DFT results

| Formula | Symmetry | System | Theory | Remark | Ionization potential [eV] | lab value |
|---|---|---|---|---|---|---|
| Ge2Sc2SeTe4 | Cm, no. 8 | (010) face, 8.6 Å slab | hybrid DFT (HSE06) | - | 5.24 | - |
| KH2N | P42/ncm, no. 138 | (100) face, 9.9 Å slab | DFT (r2SCAN) | - | 3.84 | - |
| ordered In0.4Al0.6Sb | R3m, no. 160 | (11-20) face, 6.7 Å slab | DFT (PBEsol) | - | 4.82 | - |
| Cd2PI | P3m1, no. 156 | (11-20) face, 8.7 Å slab | DFT (PBE) | - | 5.22 | - |
| orthorhombic tridymite (SiO2) | C2221 | (110) surface, 13.2 Å film | DFT (PBE) | - | 6.53 | SiO2 (amorphous): ionisation energy = 9.4 eV |
| alpha-TiBr3 | - | 2D slab, 1L | DFT (r2SCAN) | - | 5.52 | - |
| SnSi2 (tin silicide) | P3m1, no. 156 | (11-20) face, 6.2 Å thick hydrogen-passivated film | DFT (PBEsol) | - | 4.75 | - |
| BiSb3Se3Te3 | Cm | sheet, 1 layer | PBE+D3 | doubtful | 5.69 | - |